Computed values

Ga$_{3}$Al$_{2}$InSb$_{6}$ in No. 8 by DFT-r2SCAN (remark: doubtful: the cells may differ in a second way, such as a distortion that only some of them made, so their differences needn't come from the stated change) => mean bond length at the Al site for 5-fold coordination 2.820 angstrom